Simulation summary

Calculations on the (100) surface of MgAg2Cu (space group I-4m2) (9.8 Å film) with r2SCAN meta-GGA yield a density of states within about 0.2 eV of the Fermi level of 0.347 states/eV per atom.

Calculations on the (101) surface plane of Hf4Ru5Sn (space group No. 123) (9.5 Å film) with HISS yield a density of states within about 0.2 eV of the Fermi level of 0.231 states/eV per atom.

With r2SCAN meta-GGA, we obtain for the (110) surface plane of Ru4RhPt3 (space group No. 99) (5.7 Å film) a density of states within about 0.2 eV of the Fermi level of 1.247 states/eV per atom.

With DFT (PBEsol), we obtain for a thin (110)-oriented layer of CrZn4 (about 13 Å thick ({210} on the underlying cubic axes), with Cd for the outermost Zn) a density of states within about 0.2 eV of the Fermi level of 0.403 states/eV per atom and a spin polarisation near the Fermi level of -9.16 %.

With r2SCAN meta-GGA, we obtain for the (001) surface of MnIr4 (space group I4/m) (3.8 Å film) (remark: not the ground state; doubtful) a density of states within about 0.2 eV of the Fermi level of 1.224 states/eV per atom and a spin polarisation near the Fermi level of 11.99 %.

With WC, we obtain for the (100) surface plane of FeCo5Ni2 (space group No. 139) (8.7 Å film) a density of states within about 0.2 eV of the Fermi level of 1.320 states/eV per atom, a spin polarisation near the Fermi level of -75.64 % and a largest spin moment on one atom of 2.962 μB.

With SOGGA, we obtain for the (010) surface plane of Ti5V3C2N2 (space group No. 8) (6.8 Å film) a density of states within about 0.2 eV of the Fermi level of 0.809 states/eV per atom and a spin polarisation near the Fermi level of 6.14 %.

With r2SCAN meta-GGA, we obtain for the (110) surface plane of MgScZnIn (space group No. 216) (7.2 Å film) a density of states within about 0.2 eV of the Fermi level of 0.568 states/eV per atom.

Calculations on the (010) surface plane of LaYFe2CGe2 (space group No. 8) (4.0 Å film) with r2SCAN meta-GGA yield a density of states within about 0.2 eV of the Fermi level of 0.618 states/eV per atom.

With HSE06 hybrid DFT, we obtain for the (100) surface plane of NbW4Mo (space group No. 12) (11.7 Å film) a density of states within about 0.2 eV of the Fermi level of 0.468 states/eV per atom.

With r2SCAN meta-GGA, we obtain for the (11-20) surface plane of Ti4AuGaC2 (space group No. 187) (4.6 Å film) a density of states within about 0.2 eV of the Fermi level of 0.747 states/eV per atom.

Calculations on Nb5In (space group No. 123) with DFT (PBEsol) yield a density of states within about 0.2 eV of the Fermi level of 0.770 states/eV per atom, a shear modulus (Hill average) of 51.36 GPa, a Young's modulus (Hill average) of 139.7 GPa, an elastic constant C11 of 248.5 GPa, an elastic constant C12 of 132.8 GPa and an elastic constant C13 of 125.0 GPa.

Calculations on the (100) surface plane of plumbic oxide (space group No. 62) (12.2 Å film) with WC yield a density of states within about 0.2 eV of the Fermi level of 0.234 states/eV per atom.

With DFT (PBEsol), we obtain for La2Pd2Au3 (space group C2/m) a density of states within about 0.2 eV of the Fermi level of 0.443 states/eV per atom, a shear modulus (Hill average) of 29.06 GPa, a Young's modulus (Hill average) of 80.18 GPa, a Poisson's ratio (Hill average) of 0.380, a longitudinal speed of sound in a polycrystal of 3.493 km/s and a transverse speed of sound in a polycrystal of 1.538 km/s.

Calculations on the (100) surface plane of TiZnBi (space group No. 139) (12.5 Å film) with r²SCAN+SOC yield a density of states within about 0.2 eV of the Fermi level of 0.744 states/eV per atom.

With r2SCAN meta-GGA, we obtain for a thin (10-10)-oriented layer of MgNi2In (about 11 Å thick (on the ordered crystal's own axes), with Tl for the outermost In) a density of states within about 0.2 eV of the Fermi level of 0.652 states/eV per atom.

Calculations on the (110) surface of CaNiIn4 (space group Cmcm) (4.2 Å film) with DFT (PBEsol) (remark: doubtful) yield a density of states within about 0.2 eV of the Fermi level of 0.744 states/eV per atom.

With DFT (PBEsol), we obtain for a thin (101)-oriented layer of Fe2Co4CGe2 (about 12 Å thick ({111} on the underlying cubic axes), with Rh for the outermost Co) a density of states within about 0.2 eV of the Fermi level of 0.852 states/eV per atom, a spin polarisation near the Fermi level of -10.64 % and a largest spin moment on one atom of 2.213 μB.

Calculations on the (110) surface plane of Nb4Mo (space group No. 87) (15.4 Å film) with r2SCAN meta-GGA yield a density of states within about 0.2 eV of the Fermi level of 0.993 states/eV per atom.

Calculations on a thin (110)-oriented layer of Ag3CuAl2 (about 9 Å thick (on the ordered crystal's own axes), with Pt for the outermost Ag) with DFT (PBEsol) (remark: doubtful) yield a density of states within about 0.2 eV of the Fermi level of 0.274 states/eV per atom.

With r2SCAN meta-GGA, we obtain for the (110) surface plane of CsCl-type HfRu (4.5 Å film) a density of states within about 0.2 eV of the Fermi level of 0.633 states/eV per atom.

Calculations on the (110) surface plane of NbPd3Zn2 (space group No. 123) (4.0 Å film) with HSE06 hybrid DFT yield a density of states within about 0.2 eV of the Fermi level of 0.518 states/eV per atom.

Calculations on the (010) surface plane of Pd3Au2Al (space group No. 65) (18.6 Å film) with DFT-LDA yield a density of states within about 0.2 eV of the Fermi level of 0.299 states/eV per atom.

Calculations on the (110) surface of CdSn4Te5 (space group I4) (13.9 Å film) with DFT-LDA yield a density of states within about 0.2 eV of the Fermi level of 0.130 states/eV per atom.